r2SCAN+rVV10//rev-vdW-DF2 gives the reaction MoI4(g) + 1/2 Si2H6(g) → Mo(s) + SiI4(g) + 3/2 H2(g) (remark: this method missed its lab check, putting depositions too far uphill) an electronic energy change of the reaction, ΔE of -1.47 eV, a ΔG at 200 °C with each gas at 1 bar of -1.82 eV, a ΔG at 300 °C with each gas at 1 bar of -1.89 eV and a ΔG at 400 °C with each gas at 1 bar of -1.95 eV.
r2SCAN+rVV10//rev-vdW-DF2 predicts that the reaction NbCp(CO)4(g) + 2 SiH4(g) → NbSi2(s) + 5/2 C2H2(g) + 4 CO(g) + 4 H2(g) (remark: this method missed its lab check, putting depositions too far uphill) has an electronic energy change of the reaction, ΔE of 7.77 eV, a ΔG at 200 °C with each gas at 1 bar of 2.28 eV, a ΔG at 300 °C with each gas at 1 bar of 1.25 eV and a ΔG at 400 °C with each gas at 1 bar of 0.22 eV.
optB88-vdW//rev-vdW-DF2 gives the reaction IrF6(g) + (CH3)2NNH2(g) → Ir(s) + 2 HCN(g) + 6 HF(g) (remark: this method missed its lab check, putting depositions too far uphill) an electronic energy change of the reaction, ΔE of -2.78 eV, a ΔG at 200 °C with each gas at 1 bar of -7.38 eV, a ΔG at 300 °C with each gas at 1 bar of -8.25 eV and a ΔG at 400 °C with each gas at 1 bar of -9.13 eV.
RPBE//rev-vdW-DF2 gives the reaction of gaseous MoO2Cl2 with 5 SiH2Cl2(g) to give solid MoSi2, 3 SiCl2(g), 6 HCl(g) and 2 H2O(g) (remark: this method missed its lab check, putting depositions too far uphill) an electronic energy change of the reaction, ΔE of 6.22 eV, a ΔG at 200 °C with each gas at 1 bar of 3.10 eV, a ΔG at 300 °C with each gas at 1 bar of 2.44 eV and a ΔG at 400 °C with each gas at 1 bar of 1.78 eV.
r2SCAN+rVV10//rev-vdW-DF2 predicts that the deposition of solid Rh from RhH(PF3)4 vapor and 1/3 equiv of CH3CH2I gas with release of 4 PF3, 1/6 I2 and 2/3 CH4 as gases (remark: this method missed its lab check, putting depositions too far uphill) has an electronic energy change of the reaction, ΔE of 2.34 eV, a ΔG at 200 °C with each gas at 1 bar of -0.42 eV, a ΔG at 300 °C with each gas at 1 bar of -0.95 eV and a ΔG at 400 °C with each gas at 1 bar of -1.47 eV.
r2SCAN+rVV10//rev-vdW-DF2 gives the reaction 1/2 [RuF5]2(g) + 5/4 [AlH(CH3)2]2(g) → Ru(s) + 5/2 Al(CH3)2F(g) + 5/2 HF(g) (remark: this method missed its lab check, putting depositions too far uphill) an electronic energy change of the reaction, ΔE of -5.66 eV, a ΔG at 200 °C with each gas at 1 bar of -8.05 eV, a ΔG at 300 °C with each gas at 1 bar of -8.56 eV and a ΔG at 400 °C with each gas at 1 bar of -9.06 eV.
rev-vdW-DF2 predicts that the reaction 4/3 NiAl(s) + Al(CH3)2Cl(g) → 2/3 Ni2Al3(s) + 1/3 AlCl3(s) + 1/2 C(s) + 3/2 CH4(g) (remark: this method missed its lab check, putting depositions too far uphill) has an electronic energy change of the reaction, ΔE of -1.40 eV, a ΔG at 200 °C with each gas at 1 bar of -1.21 eV, a ΔG at 300 °C with each gas at 1 bar of -1.17 eV and a ΔG at 400 °C with each gas at 1 bar of -1.13 eV.
r2SCAN+rVV10//rev-vdW-DF2 predicts that the reaction Ni(iPr-dad)2(g) + 2 SiH3CH3(g) → NiSi2(s) + iPr-dad(g) + 5/3 CH3CHCH2(g) + CH2CCH2(g) + 2 HCN(g) + 6 H2(g) (iPr-dad: 1,4-diisopropyl-1,4-diazabutadiene) (remark: this method missed its lab check, putting depositions too far uphill) has an electronic energy change of the reaction, ΔE of 7.22 eV, a ΔG at 200 °C with each gas at 1 bar of 0.13 eV, a ΔG at 300 °C with each gas at 1 bar of -1.12 eV and a ΔG at 400 °C with each gas at 1 bar of -2.38 eV.
RPBE//rev-vdW-DF2 gives the reaction Ti(N(CH3)2)3Cp(g) + 2 SiH4(g) → TiSi2(s) + 3 CH3NCH2(g) + 5/2 C2H4(g) + 3 H2(g) (remark: this method missed its lab check, putting depositions too far uphill) an electronic energy change of the reaction, ΔE of 2.63 eV, a ΔG at 200 °C with each gas at 1 bar of -1.52 eV, a ΔG at 300 °C with each gas at 1 bar of -2.32 eV and a ΔG at 400 °C with each gas at 1 bar of -3.12 eV.
RPBE//rev-vdW-DF2 gives the reaction Ti(N(CH3)2)4(g) + 3/2 [AlI3]2(g) + 5/2 H2(g) → Al3Ti(s) + 4 CH3NCH2(g) + 9 HI(g) (remark: this method missed its lab check, putting depositions too far uphill) an electronic energy change of the reaction, ΔE of 12.97 eV, a ΔG at 200 °C with each gas at 1 bar of 6.50 eV, a ΔG at 300 °C with each gas at 1 bar of 5.35 eV and a ΔG at 400 °C with each gas at 1 bar of 4.21 eV.
optB88-vdW//rev-vdW-DF2 gives the reaction 5/2 TiSi(s) + SiHCl3(g) → 7/4 TiSi2(s) + 3/4 TiCl4(g) + 1/2 H2(g) (remark: this method missed its lab check, putting depositions too far uphill) an electronic energy change of the reaction, ΔE of -0.29 eV, a ΔG at 200 °C with each gas at 1 bar of -0.48 eV, a ΔG at 300 °C with each gas at 1 bar of -0.52 eV and a ΔG at 400 °C with each gas at 1 bar of -0.55 eV.
RPBE//rev-vdW-DF2 predicts that the reaction 5/3 Al(C2H5)3(g) + 1/2 [CoCl2]2(g) → CoAl(s) + 2/3 AlCl3(g) + 5 C2H4(g) + 5/2 H2(g) (remark: this method missed its lab check, putting depositions too far uphill) has an electronic energy change of the reaction, ΔE of 0.42 eV, a ΔG at 200 °C with each gas at 1 bar of -3.73 eV, a ΔG at 300 °C with each gas at 1 bar of -4.45 eV and a ΔG at 400 °C with each gas at 1 bar of -5.16 eV.